Computed values

crystal	system	method	remark	thermochemical threshold at 0 K [eV]
the gas-phase dissociative ionization e⁻ + GeH2Br2 → GeH2Br + Br⁺ + 2 e⁻	-	B2GP-PLYP-D3(BJ)//ωB97X-D3(BJ)	not checked against measurements	15.10
the gas-phase dissociative ionization e⁻ + TiHF → TiH + F⁺ + 2 e⁻	-	B2GP-PLYP-D3(BJ)//ωB97X-D3(BJ)	not checked against measurements	23.73
electron-impact cracking of N2H gas to NH⁺ + N + 2e⁻	parent molecule: diazenyl radical	B2GP-PLYP-D3(BJ)//ωB97X-D3(BJ)	not checked against measurements; a ground state's spin is unsure; the neutral has a lower form	19.38
electron-attachment-induced cleavage of vapor-phase WH2Cl2 into neutral WHCl2 and the atomic hydrogen anion	-	r2SCAN-D4//ωB97X-D3(BJ)	not checked against measurements	2.29
the gas-phase dissociative electron attachment e⁻ + TeCl(OMe) → Te(OMe)⁻ + Cl	-	B2GP-PLYP-D3(BJ)//ωB97X-D3(BJ)	not checked against measurements	0.86
gas-phase dissociative electron attachment e⁻ + PCl2(NEtMe) → PCl2⁻ + NEtMe	-	B2GP-PLYP-D3(BJ)//ωB97X-D3(BJ)	not checked against measurements	1.54
gas-phase dissociative electron attachment e⁻ + Ru(EtCp)Me → RuMe⁻ + EtCp	-	PBE0-D3(BJ)//ωB97X-D3(BJ)	not checked against measurements	3.10
negative-ion formation pathway In(NCO) + e⁻ → NCO⁻ + In in the gas phase	-	CCSD(T)//ωB97X-D3(BJ)	not checked against measurements	0.61
gas-phase ion-pair formation e⁻ + AlCl2(OEt) → AlCl(OEt)⁺ + Cl⁻ + e⁻	-	B2GP-PLYP-D3(BJ)//ωB97X-D3(BJ)	not checked against measurements	8.70
gas-phase dissociative electron attachment e⁻ + ZnMe(iPr) → ZnMe + iPr⁻	-	CCSD(T)//ωB97X-D3(BJ)	not checked against measurements	3.07
GaCl2⁻ + H2O channel of dissociative attachment to GaCl2(OH2) in the gas phase	-	PBE0-D3(BJ)//ωB97X-D3(BJ)	not checked against measurements	-2.40
dissociative electron capture by gaseous SO2F to give SOF⁻ and atomic oxygen	-	ωB97M-V//ωB97X-D3(BJ)	not checked against measurements	2.25
the gas-phase dissociative electron attachment e⁻ + SnF4(CO) → SnF4⁻ + CO	-	r2SCAN-D4//ωB97X-D3(BJ)	not checked against measurements	-2.26
gas-phase dissociative electron attachment e⁻ + InMe(NiPr2) → In(NiPr2) + CH3⁻	-	r2SCAN-D4//ωB97X-D3(BJ)	not checked against measurements	0.80
the gas-phase dissociative ionization e⁻ + ZrCp(OH)3 → ZrCp(OH)2 + OH⁺ + 2 e⁻	-	PBE0-D3(BJ)//ωB97X-D3(BJ)	not checked against measurements	17.84
gas-phase dissociative electron attachment e⁻ + AlMeBr2 → AlMeBr + Br⁻	-	CCSD(T)//ωB97X-D3(BJ)	not checked against measurements	1.11